DFT results

Crystal & Space group & System & Theory & Remark & Result \\
\hline
the second transition state in the aqueous oxidation of the Si-Si bond of Si(SiH3)(PH2)(OH)-SiH3 (a cluster model of silicon with phosphorus) by H2O2 & - & 3 further explicit waters, etchant at 1 mol/L, multistep oxidation; at this point: Si-O forms, Si-Si breaks, O-O breaks and 2 H transfers & ωB97M-V/SMD//B3LYP-D4 & - & Si-Si Wiberg bond order (bond to the leaving group) 0.74; IAO charge on the central Si atom 0.80 e; partial charge on the leaving silicon from intrinsic atomic orbital analysis 0.29 e \\
an SnS-type monolayer of SnSe & - & at +4% strain along the armchair axis with the other axis held, relaxed from a polar start & DFT (LDA) & not checked against measurements & Ev vs. top-surface vacuum level -4.496 eV; E_CBM − E_vac (top side) -3.796 eV \\
zircon-type ZrSiO4 & - & Bi_Zr, atoms exchanged with reservoirs of the pure elements & r²SCAN with HSE06 band edges & not checked against measurements & defect formation energy at mid-gap 8.27 eV; stable charge state q at midgap EF -1 e \\
bare TiN(100) surface & - & reaction SiH3(NSi2H6) → SiH2(NSi2H6)* + H*, cell footprint 1.16 nm² & RPBE//r²SCAN+rVV10 & not checked against measurements & E(adsorbed products) − E(separated reactants) 0.91 eV \\
Cu (111), bare & - & reaction HCOOH → CHO2* + H* (by C-H scission), supercell area 0.88 nm², p_gas = 10 Pa & transition-state theory on rev-vdW-DF2//r²SCAN+rVV10 & this method missed its lab check on sticking probabilities; with estimated vibrations & base-10 logarithm of the unimolecular rate constant from the adsorbed state in s⁻¹ at 250 °C 3.0 \\
the aqueous cleavage of the Si-H bond of Si(SiH3)3-H (a cluster model of silicon) by OH⁻ with N(CH3)4⁺ & - & 3 further explicit waters, etchant at 1 mol/L, its parts already together, associative path & PBE0-D3(BJ)/SMD//B3LYP-D4 & this method missed its lab check; the change with temperature is unreliable & log10 of the Eyring rate constant per bond (s⁻¹) at 80 °C and 1 M preassociated etchant 0.6 \\
gaseous O2 & - & name: oxygen & ωB97M-V//ωB97X-D3(BJ) & - & O-centred 2p character of the orbital holding the additional electron in the structurally relaxed anion 98 %; root-mean-square (RMS) radius of the orbital occupied by the extra electron in the geometry-optimized anion 1.2 Å \\
interstitial F at the (10 -6 -4 1)/(8 -6 -2 -9) asymmetric grain boundary (70°) of hcp Ru & - & position 26 in the MLIP stability order of 79 sites (most stable = 1), coverage of 0.99 solute atoms per nm² & DFT (r2SCAN) & it moved off that site as it relaxed & nearest-neighbour F–Ru spacing (minimum) 2.12 Å; Bader charge qB of the F impurity -0.73 e; volume of the Voronoi polyhedron around the F solute 12.9 Å3 \\
amorphous In-Ga-Zn-O (In:Ga:Zn = 4:1:1) & - & O atom (bonded to 3 In; to 2 In and 1 Ga without the defect; 3.55 Å from the defect) at interstitial H (charge +1; as a hydroxyl; nearest metals In at 2.7 Å, In at 2.7 Å, In at 2.8 Å, In at 3.0 Å and In at 3.1 Å) & LAK on r²SCAN geometries & such values missed their lab check; a learned potential made the glass; the structure isn't a minimum in HSE06; includes a lasting rearrangement of the glass & electric quadrupole coupling constant C_Q of the O-17 nucleus 3.96 MHz \\
polar orthorhombic (Pca21) Hf0.5Zr0.5O2 with Cr on 18.8% of the cation sites and compensating vacancies on 4.69% of the O sites & - & stress-free, one quasi-random Hf13Zr13Cr6O61 cell, single domain, axis 1 the long one and 3 along the polarization as counted from fluorite & hybrid DFT (HSE06) & not checked against measurements & piezoelectric strain coefficient d33,f of a laterally clamped film, along c -8.24 pm/V \\
MgAl2O4 spinel & Fd-3m & Ge on Mg's site, with the pure elements as reservoirs & hybrid DFT (HSE06) & not checked against measurements & defect formation energy at mid-gap 4.06 eV; stable charge state q at midgap EF 2 e; formation energy at the VBM for charge state +2 -3.12 eV; formation energy at the VBM for charge state 0 6.09 eV \\
amorphous InGaZnO4 (cooled at 3 K/ps) & - & O atom (bonded to 2 Ga and 1 Zn; 2.49 Å from the defect) at interstitial H (charge -1; as a hydroxyl; nearest metals Ga at 2.4 Å, Zn at 2.5 Å, Zn at 2.9 Å, Zn at 2.9 Å and Ga at 3.1 Å) & HSE06 on r²SCAN geometries & such values missed their lab check; a learned potential made the glass; metals trap two of the electrons, and in HSE06 such forms are almost never as stable as charge +1 & electric quadrupole coupling constant C_Q of the O-17 nucleus 4.61 MHz \\